Computed values

r²SCAN predicts that Al2Si2O7 [C2/m] has a rigidity modulus of 76 GPa and an E of 202 GPa.